CH3CH2CH2CH on Ir(111) / RPBE//rev-vdW-DF2 (remark: the same calculation in rev-vdW-DF2 missed its lab check) / formation energy w.r.t. CH4(g) + H2(g) 3.53 eV
F-for-O substitution in amorphous In-Ga oxide with 1 In to every 5 Ga, O site, pre-defect bonds to Ga of 1.84/1.84/1.92 Å, EF = EC, vs. ½F2 and ½O2 / HSE06 (remark: a learned potential made the glass; not checked against measurements; one site in one model) / defect formation energy, q = +1 0.74 eV / defect formation energy, q = -1 1.13 eV
interstitial C near the interface of SiO2 on the polar faces of 4H-SiC, 4.5 Å into the amorphous SiO2 from interface 2, the C face, (000-1), of 4H-SiC against SiO2, bonded to 1 O + 1 Si at charge +2, bonded to 1 O + 2 Si at charge -2, Fermi level at the VBM of 4H-SiC, against graphite / HSE06 (remark: one site in one model; not converged with the cell's size; not checked against measurements) / formation energy (q = -1) 7.39 eV
Ir(CH3CH(CH2)CH3)(CO)3 on the mixed Al/Ir termination of IrAl(110) / optB88-vdW//rev-vdW-DF2 (remark: the same calculation in rev-vdW-DF2 missed its lab check) / E_f (vs. Ir(s), CH4(g), H2O(g), H2(g)) 5.63 eV
CH3NH adsorbed on Al-terminated Al3Ti(110) / optB88-vdW//rev-vdW-DF2 (remark: the same calculation in rev-vdW-DF2 missed its lab check) / formation energy relative to CH4(g), NH3(g) and H2(g) -0.24 eV
CH3NH on Si-terminated C54-TiSi2(111) / RPBE//rev-vdW-DF2 (remark: the same calculation in rev-vdW-DF2 missed its lab check) / formation energy relative to CH4(g), NH3(g) and H2(g) 0.85 eV
molybdenum monocarbide (space group P-6m2), neutral carbon-site vacancy, chemical-potential range limited by precipitation of the pure elements or by vacancies forming spontaneously, without other compounds as competing phases / r2SCAN (remark: not checked against measurements) / formation energy in the Mo-rich limit 1.68 eV / formation energy in the C-rich limit 2.10 eV
F_O defect in a-In-Ga-Zn-O with a cation ratio of In:Ga:Zn = 2:2:1, for EF at the conduction band minimum and ½F2 and ½O2 reservoirs, at the oxygen site formerly bound to gallium at 1.87 and 1.90 Å and indium at 2.33 Å / HSE06 (relaxed in HSE06) (remark: a learned potential made the glass; not checked against measurements; one site in one model) / defect formation energy, q = +1 -0.81 eV / defect formation energy, q = -1 1.20 eV
CHNCH adsorbed on Si-terminated tetragonal MoSi2(112) / optB88-vdW//rev-vdW-DF2 (remark: the same calculation in rev-vdW-DF2 missed its lab check; the surface itself rearranges) / formation energy relative to CH4(g), NH3(g) and H2(g) 3.24 eV
BHOH adsorbed on Mo(110) / RPBE//rev-vdW-DF2 (remark: the same calculation in rev-vdW-DF2 missed its lab check) / formation energy relative to BH3(g), H2O(g) and H2(g) -2.38 eV
W(CO)2 on W(110) / RPBE//rev-vdW-DF2 (remark: the same calculation in rev-vdW-DF2 missed its lab check) / E_f (vs. W(s), CH4(g), H2O(g), H2(g)) 2.87 eV
MoO(NH2)Cl2 adsorbed on the Mo/N-terminated (001) surface of β-Mo2N / rev-vdW-DF2 (remark: this method missed its lab check) / formation energy with Mo(s), HCl(g), NH3(g), H2O(g) and H2(g) as reference species -5.83 eV
CHNHC on Ru(10-11) / rev-vdW-DF2 (remark: this method missed its lab check) / formation energy relative to CH4(g), NH3(g) and H2(g) 1.97 eV
SiBr2I adsorbed on the Si-terminated TiSi(210) surface (b < c < a) / optB88-vdW//rev-vdW-DF2 (remark: the same calculation in rev-vdW-DF2 missed its lab check; some starts fell apart, so it may be short-lived) / ΔE_form (ref. HBr(g), SiH4(g), HI(g), H2(g)) -4.40 eV
interstitial Cl in amorphous In-Ga-Zn oxide (In:Ga:Zn = 5:1:3), at a site where it rests at charge -1 as a chloride ion, with Cl bonded to Zn at 2.54 Å, Zn at 2.54 Å, Zn at 2.62 Å, In at 2.93 Å, Fermi level at the conduction band minimum, against ½Cl2 / HSE06 (relaxed in HSE06) (remark: a learned potential made the glass; not checked against measurements; one site in one model) / defect formation energy, q = -1 -0.85 eV
Al(CH3)F adsorbed on RhAl(110) exposing both Al and Rh atoms / optB88-vdW//rev-vdW-DF2 (remark: the same calculation in rev-vdW-DF2 missed its lab check) / E_f (vs. Al(s), CH4(g), HF(g), H2(g)) -2.69 eV
P2(ads) on CoSi2(111) with Si termination / rev-vdW-DF2 (remark: this method missed its lab check; some starts fell apart, so it may be short-lived) / formation energy w.r.t. PH3(g) + H2(g) -1.52 eV
missing N atom near the interface of a Si3N4 film on Si(111), 4.2 Å from interface 2 on the amorphous Si3N4 side, bonded to 3 Si atoms, EF at the valence-band top of Si, relative to molecular N2 / HSE06 (remark: one site in one model; includes a wider rearrangement of the stack; not converged with the cell's size; not checked against measurements) / formation energy (q = 0) 2.53 eV / formation energy (q = -1) 4.19 eV
Ni(CO) adsorbed on Ni/Si-terminated NiSi(010) (axes b < a < c) / rev-vdW-DF2 (remark: this method missed its lab check) / E_f (vs. Ni(s), CH4(g), H2O(g), H2(g)) 0.63 eV
acac adsorbed on Al-terminated θ-CuAl2(001) precovered with 10.9 O per nm², 1.83 nm² cell, acac: acetylacetonate / r2SCAN+rVV10//rev-vdW-DF2 (remark: the same calculation in rev-vdW-DF2 missed its lab check on clean surfaces; the surface itself rearranges; the layer rearranges into a higher form than its reference, and a lower one may exist; an adsorbed state may be short-lived; the layer has a lower arrangement that the search missed) / formation energy relative to CH4(g), H2O(g) and H2(g) 2.93 eV
V_Ta in a-Ru50Ta50, unweighted average over sites / PBEsol on r2SCAN geometries (remark: not checked against measurements; a learned potential made the glass; only 2 sites gave a value; sites were chosen for an easy hop of the host's atom) / E_vac^f (reference: elemental bulk Ta) 3.07 eV
WC (space group P-6m2), neutral C vacancy, rich limits set by the pure elements or spontaneous vacancies, ignoring other compounds / PBEsol on r2SCAN geometries (remark: not checked against measurements) / formation energy in the W-rich limit 2.16 eV / formation energy in the C-rich limit 2.65 eV
CH2CCC adsorbed on the (010) surface of ScSi with mixed Sc/Si termination (lattice parameters c < a < b) / RPBE//rev-vdW-DF2 (remark: the same calculation in rev-vdW-DF2 missed its lab check) / formation energy w.r.t. CH4(g) + H2(g) 6.59 eV
SiN(CH3)2 on MnP-type RhSi(011), Si-terminated, in the b < a < c axis setting / r2SCAN+rVV10//rev-vdW-DF2 (remark: the same calculation in rev-vdW-DF2 missed its lab check) / ΔE_form (ref. CH4(g), NH3(g), SiH4(g), H2(g)) 0.58 eV